Computed values

1. B2 AuCd: r²SCAN theoretical density 13.64 g cm⁻³, ΔE vs. competing phases 5 meV/atom, E$_{coh}$ per atom 2.46 eV per atom, DOS at the Fermi level 0.24 per eV per atom; vs measured: AuCd (trigonal, P31m): density = 14.02 g/cm³ (298 K, X-ray density, X-ray diffraction)